Computed values

When the band of the bend of OH bonded to Ga and Hf (the higher in wavenumber of 2 such; one mode per cell) at the reacting site after the step O-HfCl3* + H2O → O-HfCl2(OH)* + HCl (earlier: HfCl4 binds at O-H and loses Cl as HCl) on amorphous InGaZnO₄ slab bearing 6.9 OH per square nanometer of surface (cell area 1.2 nm²) is calculated with rev-vdW-DF2 (remark: such values missed their lab check in r2SCAN+rVV10; one small patch, and a learned potential made the glass; other bonds also changed, which the equation doesn't show; the product may have lower forms), the wave number (harmonic) is 954 cm^-1.

When the band of the bend of CH bonded to two C and Ru (mixed with the C-C stretch of CH bonded to two C and Ru; the highest in wavenumber of 6 such; 2 modes per cell) at the reacting site after the step O-H* + RuCpEt(CO)2 → O-Ru(C5H5)(CO)2* + C2H6 on α-cristobalite SiO₂(101) with a single-silanol density of 4.9 nm⁻² (cell area 1.6 nm²) is calculated with r²SCAN+rVV10 (remark: such values missed their lab check in r2SCAN+rVV10; the product may have lower forms), the intensity-weighted average harmonic wavenumber is 1450 cm^-1 and the vibrational wavenumber in the harmonic approximation with hydrogen exchanged for deuterium is 1335 cm^-1.

We ran DFT (r2SCAN) on P on Ge's site next to Sb on Ge's site in diamond-cubic Ge (Fd-3m) (at the measured lattice, charge 0, C3v symmetry, local vibrational mode: the only one, 2-fold degenerate) and found that its wave number within the harmonic approximation is 376 cm^-1 and its harmonic mode frequency ω (64-site supercell, Brillouin zone sampled at one point) is 386 cm^-1.

When hydrogen at an interstitial site neighboring a boron-on-gallium substitution in zinc-blende gallium(III) arsenide (charge -1, C3v symmetry, local vibrational mode: the 3rd highest of 4, 2-fold degenerate) is calculated with RPBE at r²SCAN's lattice, the harmonic mode frequency ω (64-site supercell, Brillouin zone sampled at one point) is 551 cm^-1.

When the band of the rock of CH3 bonded to Si (the highest in wavenumber of 3 such; 3 modes per cell) at the reacting site after the step O-H* + SiMe3(NMe2) → O-SiMe3* + HNMe2 on Si(111) with a full monolayer of OH groups in on-top sites (cell area 1.2 nm²) is calculated with DFT (PBEsol) (remark: an idealized termination; the product may have lower forms), the intensity-weighted average harmonic wavenumber is 831 cm^-1.

When a phosphorus-on-selenium substitution neighboring a chlorine-on-selenium substitution in 2H-tungsten(IV) selenide (2H polytype, at the measured lattice, charge 0, C3v symmetry, local vibrational mode: the highest of 2) is calculated with hybrid DFT (HSE06), the wave number within the harmonic approximation is 392 cm^-1.

We ran DFT (PBEsol) on the band of the rock of CH3 bonded to N (mixed with the antisymmetric N-C stretch of CH3 bonded to N; the 2nd highest in wavenumber of 4 such; 13 modes per cell) at the reacting site after the step Ta(NMe2)5 → Ta(NMe2)4* + NMe2* on bare Ru(0001) surface (cell area 1.0 nm²) (remark: such values missed their lab check in r2SCAN+rVV10; another conformer than in r2SCAN+rVV10; the product may have lower forms) and found that its intensity-weighted average harmonic wavenumber is 1055 cm^-1.

We ran HSE06 at r²SCAN's lattice on a nitrogen-on-oxygen substitution neighboring an aluminum-on-indium substitution in bixbyite indium sesquioxide (Ia-3) (charge +2, C1 symmetry, local vibrational mode: the highest of 3 found about its light atoms, mainly a stretch of O-N) (remark: its lab check passed, but had no case like this) and found that its wave number within the harmonic approximation is 1118 cm^-1.

When a silicon-on-zirconium substitution neighboring a silicon-on-zirconium substitution in monoclinic zirconium oxide (charge +1, C1 symmetry, local vibrational mode: the 2nd highest of 3) is calculated with HSE06 at r²SCAN's lattice (remark: its lab check passed, but had no case like this), the harmonic mode frequency ω (72-site supercell, Brillouin zone sampled at one point) is 942 cm^-1.

We ran PBEsol at r²SCAN's lattice on the nitrogen self-interstitial neighboring a boron-on-aluminum substitution in wurtzite aluminium nitride (charge +2, Cs symmetry, local vibrational mode: the highest of 5, shared by the defect's N and B) and found that its wave number within the harmonic approximation is 1340 cm^-1.

We ran r²SCAN+rVV10 on the band of the wag of H bonded to Mo and Si (one mode per cell) at the reacting site after the step SiH3(NiPr2) → SiH3* + NiPr2* on bare Mo(110) surface (cell area 1.1 nm²) (remark: such values missed their lab check in r2SCAN+rVV10; the product may have lower forms) and found that its wave number (harmonic) is 350 cm^-1 and its vibrational wavenumber in the harmonic approximation with hydrogen exchanged for deuterium is 251 cm^-1.

When the band of the O-H stretch of weakly hydrogen-bonded OH bonded to two Al and Mo (one mode per cell) at the reacting site before the step O-H* + (O)2MoF4* → (O)3MoF3* + HF (earlier: MoF6 binds at O-H and loses F as HF, then the grafted group loses F as HF to another O-H) on OH-terminated α-Al₂O₃(0001) with 15.3 bridging OH nm⁻² (cell area 1.4 nm²) is calculated with r²SCAN+rVV10 (remark: such values missed their lab check in r2SCAN+rVV10), the wave number (harmonic) is 3769 cm^-1 and the vibrational wavenumber in the harmonic approximation with hydrogen exchanged for deuterium is 2745 cm^-1.

When the band of the skeletal bend at CH bonded to two C (mixed with the bend of CH bonded to two C; the higher in wavenumber of 2 such; one mode per cell) at the reacting site after the step RuCp2 → Ru(C5H5)* + C5H5* on bare Al(111) surface (cell area 1.1 nm²) is calculated with rev-vdW-DF2 (remark: such values missed their lab check in r2SCAN+rVV10; the product may have lower forms), the wave number (harmonic) is 809 cm^-1.

We ran PBEsol at r²SCAN's lattice on a carbon vacancy defect neighboring a magnesium-on-silicon substitution in 4H-carborundum (4H polytype, charge 0, Cs symmetry, local vibrational mode: the 2nd highest of 3, mostly of atoms other than the defect's Mg, in a phonon gap) (remark: its lab check passed, but had no case like this) and found that its wave number within the harmonic approximation is 685 cm^-1.

When hydrogen at an interstitial site neighboring a nitrogen-on-oxygen substitution in ferroelectric orthorhombic hafnium dioxide (charge +2, at a 3-fold site of O, C1 symmetry, local vibrational mode: the 2nd highest of 4, a bend or wag of H across its bond to N) is calculated with HSE06 at r²SCAN's lattice, the wave number within the harmonic approximation is 1404 cm^-1.

When the band of the antisymmetric C-H stretch of CH2 bonded to C and Si (one mode per cell) at the reacting site after the step N-H* + Si(nPr)(OMe)3 → N-Si(nPr)(OMe)2* + MeOH on β-Si₃N₄(0001) functionalized with NH₂ at 6.0/nm² and NH at 6.0/nm² (cell area 1.5 nm²) is calculated with rev-vdW-DF2 (remark: such values missed their lab check in r2SCAN+rVV10; the product may have lower forms), the wave number (harmonic) is 2938 cm^-1.

We ran r²SCAN+rVV10 on the band of the scissor of SiH2 bonded to C and Si (one mode per cell) at the reacting site after the step SiH3CH3(g) → SiH2CH3* + H* (at the two atoms of one dimer (bare Si and bare Si)) on clean (001) surface of Si₀.₅Ge₀.₅, 2×1-reconstructed (cell area 2.5 nm²) (remark: the product may have lower forms) and found that its wave number (harmonic) is 934 cm^-1.

We ran DFT (PBEsol) on C on S's site next to a vacancy of W in 2H-WS2 (P63/mmc) (2H polytype, at the measured lattice, charge -2, C1 symmetry, local vibrational mode: the 2nd highest of 4) and found that its wave number within the harmonic approximation is 736 cm^-1.

When the band of the bend of IrH bonded to 9 Ir and Si (one mode per cell) at the reacting site after the step SiH2Cl* → SiH2* + Cl* (earlier: SiH2Cl2 dissociates at its bond to Cl) on bare Ir(111) surface (cell area 1.0 nm²) is calculated with rev-vdW-DF2 (remark: such values missed their lab check in r2SCAN+rVV10; one H had left the Si atom beforehand, which the equation doesn't show; the product may have lower forms), the wave number (harmonic) is 349 cm^-1.

We ran HSE06 at r²SCAN's lattice on Be on Ga's site next to interstitial F in wurtzite GaN (P63mc) (charge -1, Cs symmetry, local vibrational mode: the highest of 7, shared by the defect's Be and F) and found that its wave number within the harmonic approximation is 835 cm^-1.

When the band of the P-P stretch of PH2 bonded to P (one mode per cell) at the reacting site after the step PH3(g) + H* → PH2* + H2(g) (at a surface P atom; with one H on each dimer) on In₀.₅Ga₀.₅P(001)-2x2 covered with H (cell area 1.3 nm²) is calculated with DFT (PBEsol) (remark: the product may have lower forms), the wave number (harmonic) is 459 cm^-1.

We ran PBEsol at r²SCAN's lattice on a selenium vacancy defect neighboring a nitrogen-on-selenium substitution in zinc-blende ZnSe (charge -1, Cs symmetry, local vibrational mode: the highest of 4, mainly a stretch of Zn-N) (remark: the structure may be metastable in r2SCAN) and found that its harmonic mode frequency ω (64-site supercell, Brillouin zone sampled at one point) is 583 cm^-1.

When hydrogen at an interstitial site neighboring a chlorine-on-tellurium substitution in sphalerite-type cadmium(II) telluride (charge 0, Cs symmetry, local vibrational mode: the highest of 4, an asymmetric Cd-H-Cd stretch) is calculated with RPBE at r²SCAN's lattice (remark: rough, as the stretch pulls hard on its neighbours), the harmonic mode frequency ω (64-site supercell, Brillouin zone sampled at one point) is 1444 cm^-1.